According to r²SCAN+rVV10, the 119Sn Mössbauer spectrum of Cs3SnSb3 (space group Cm, monoclinic) has a Sn Mössbauer shift δ (w.r.t. CaSnO3 or SnO2) of 2.39 mm/s, a QS(Sn) of 1.30 mm/s, a Sn-site Vzz of -15.3 ×10²¹ V/m² and a Sn quadrupolar asymmetry parameter ηQ of 0.40. According to r²SCAN, Ag4Au3Ge (space group Immm, orthorhombic) has an imaginary part of the interband dielectric function at 0.5 eV of 51, an imaginary part of the interband dielectric function at 0.75 eV of 43, an imaginary part of the interband dielectric function at 1 eV of 47, an imaginary part of the interband dielectric function at 1.25 eV of 33, an imaginary part of the interband dielectric function at 1.5 eV of 22 and an imaginary part of the interband dielectric function at 2 eV of 13. According to r²SCAN, LaCeGeSi (space group Amm2, orthorhombic) has a n(Ce 4f) per atom summed over filled states of 1.1, a barycentre of the filled part of the Ce 4f band referenced to the Fermi energy of -0.41 eV, a n(Ge 4s) per atom summed over filled states of 1.3, a barycentre of the filled part of the Ge 4s band referenced to the Fermi energy of -8.40 eV, a n(Ge 4p) per atom summed over filled states of 2.7 and a barycentre of the filled part of the Ge 4p band referenced to the Fermi energy of -2.38 eV. At the r²SCAN level, Mg2Ir5SiB2 (space group P4/mbm) shows a total DOS at the Fermi energy calculated with SOC of 0.12 per eV per atom and a spin-orbit-corrected cohesive energy E_coh of 5.87 eV per atom. At the r²SCAN level, LaMgPd (space group Pnma, orthorhombic) shows a perceptual lightness L* of 79, a CIE 1976 a* coordinate of 0.00, a CIE 1976 b* coordinate of 7 and a chroma C* of 7. According to r²SCAN shifted to the HSE06 gap, BiCuW2O8 (space group P-1, triclinic) has an index of refraction at 589 nm for light polarized 14° from the c-axis of 2.30, a RI at 589 nm (vibration direction 13° from a) of 2.59 and a principal refractive index at 589 nm (33° from b) of 2.78. At the r²SCAN level, Pd2Pt3Ag (space group P-3m1) shows a reflectance at a wavelength of 450 nm of 65 %, a reflectance at a wavelength of 550 nm of 69 %, a reflectance at a wavelength of 633 nm of 74 % and a reflectance at a wavelength of 650 nm of 75 %. According to r²SCAN+rVV10, Rb2K2P3 (space group Cmcm, orthorhombic) has an n-type DOS effective mass of 1.6 mₑ, a CB effective density of states at 300 K of 5.1e+19 cm^-3, an energy offset of the next same-spin conduction band of 0.07 eV, an effective mass (holes) of 2.3 mₑ, a hole density-of-states effective mass of 2.4 mₑ and a valence-band effective DOS at 300 K of 9.3e+19 cm^-3. According to HSE06, SrMo3(BO3)4 (space group P1, triclinic) has a calculated band gap Eg of 1.12 eV. According to r²SCAN, La8CuAu2 (space group C2/m, monoclinic) has a C44 of 23.5 GPa, a C55 of 13.6 GPa, a C66 of 19.7 GPa, a C15 of -1.5 GPa, a C25 of -1.2 GPa and a C35 of -4.9 GPa. At the r²SCAN level, C15 SrRh2 shows a DOS(EF) of 0.78 per eV per atom. According to r²SCAN, Ba2Pd6SnP (space group R-3m, rhombohedral) has a ħω_p of 2.88 eV, a vF,rms of 4.09 ×10⁵ m/s, a product of resistivity and mean free path of 26.5 ×10⁻¹⁶ Ω m², a min. plasma freq. of 2.18 eV, a largest principal plasma frequency of 3.17 eV and a product of resistivity and electron mean free path along the most favourable axis of 22.9 ×10⁻¹⁶ Ω m².